DFT results

Q: What does HSE06 on r2SCAN geometries give for Pmc21 MgZnO$_2$ doped with 1.3×10^21 cm^-3 F on O sites (3.12% substitution) (ordered alloy, periodic array of neutral dopants, site beside 2 Mg and 2 Zn, at the undoped r2SCAN lattice, site symmetry m, no spin-orbit coupling) (remark: this method missed its lab check; another form is close in energy, and other methods may prefer it)?
A: The theoretical electron-induced band gap change in the pristine host (jellium model, equal carrier density) is -0.164 eV, the absorption-edge upshift ΔE (undoped host + jellium, same electron concentration n) is 0.994 eV, the conductivity effective mass of the undoped host with an equal electron concentration in jellium is 0.473 m0 and the bare free-carrier plasmon energy of the impurity-free host with the same number of added electrons in jellium is 1.96 eV.

Q: What does HSE06 on r2SCAN geometries give for Al-substituted ZnTe (F-43m, Zn-site dopant fraction 6.25%, dopant concentration 1.1×10²¹ cm⁻³) (ordered doping with neutral centers, lattice parameters constrained to undoped r2SCAN+rVV10 values, excluding spin-orbit coupling) (remark: this method missed its lab check)?
A: The theoretical electron-induced band gap change in the pristine host (jellium model, equal carrier density) is -0.024 eV.

Q: What does HSE06 on r2SCAN geometries give for rutile GeO$_2$ (P42/mnm) containing 2.2×10²¹ cm⁻³ substitutional Sb on Ge sites (6.25% site fraction) (neutral dopants in a periodic supercell, undoped r2SCAN lattice parameters, without SOC) (remark: this method missed its lab check)?
A: The theoretical electron-induced band gap change in the pristine host (jellium model, equal carrier density) is -0.178 eV, the absorption-edge upshift ΔE (undoped host + jellium, same electron concentration n) is 1.782 eV, the conductivity effective mass of the undoped host with an equal electron concentration in jellium is 0.510 m0 and the bare free-carrier plasmon energy of the impurity-free host with the same number of added electrons in jellium is 2.46 eV.

Task: estimate the TASK on r2SCAN geometries result for CdTe (space group F-43m) doped with 2.3×10²⁰ cm⁻³ Al occupying 1.56% of the Cd sublattice (ordered doping with neutral centers, lattice parameters constrained to undoped r2SCAN+rVV10 values, excluding spin-orbit coupling) (remark: the same calculation in HSE06 missed its lab check).
Answer: theoretical electron-induced band gap change in the pristine host (jellium model, equal carrier density) -0.016 eV, absorption-edge upshift ΔE (undoped host + jellium, same electron concentration n) 0.718 eV, conductivity effective mass of the undoped host with an equal electron concentration in jellium 0.296 m0 and bare free-carrier plasmon energy of the impurity-free host with the same number of added electrons in jellium 1.02 eV

Q: What does TASK on r2SCAN geometries give for ZnSe (space group F-43m) doped with 3.4×10²⁰ cm⁻³ I occupying 1.56% of the Se sublattice (neutral dopants in a periodic supercell, undoped r2SCAN lattice parameters, without SOC) (remark: the same calculation in HSE06 missed its lab check)?
A: The theoretical electron-induced band gap change in the pristine host (jellium model, equal carrier density) is -0.018 eV, the absorption-edge upshift ΔE (undoped host + jellium, same electron concentration n) is 0.831 eV, the conductivity effective mass of the undoped host with an equal electron concentration in jellium is 0.320 m0 and the bare free-carrier plasmon energy of the impurity-free host with the same number of added electrons in jellium is 1.22 eV.

Q: What does r2SCAN give for BP (space group F-43m) doped with 6.7×10²⁰ cm⁻³ C occupying 1.56% of the P sublattice (neutral dopants in a periodic supercell, undoped r2SCAN lattice parameters, without SOC) (remark: the same calculation in HSE06 missed its lab check)?
A: The theoretical change in E$_g$ on adding as many holes to the undoped host in jellium is 0.010 eV, the Drude effective mass of the pure host with as many valence-band holes on a homogeneous negative background is 0.395 m0 and the unscreened plasma energy of the undoped host at the same hole concentration with a jellium background is 1.53 eV.